Simulation summary

At the GGA-PBEsol level, a neutral Te-on-Pd antisite (site 1 of 5) in CrPd14Te [P4/mmm] (32-atom cell) shows a density of states within about 0.4 eV of the Fermi level of 1.101 states/eV per atom, a spin polarisation near the Fermi level of 18.60 % and a largest spin moment on one atom of 2.923 μB.

According to r2SCAN+SOC, a neutral gold vacancy in tetragonal intermetallic Ba2CaAu [P4/mmm] (32-atom simulation cell) has a density of states within about 0.4 eV of the Fermi level of 1.030 states/eV per atom.

According to HSE03, a lithium dopant on a silicon site in tetragonal iridium silicide Ir3Si [I4/mcm] (1-in-8 replacement) has a density of states within about 0.4 eV of the Fermi level of 0.483 states/eV per atom.

According to HSE06 hybrid DFT, a lithium dopant on a zinc site in monoclinic intermetallic Sr2ZnIn2 [C2/m] (1-in-6 replacement) has a density of states within about 0.4 eV of the Fermi level of 0.571 states/eV per atom.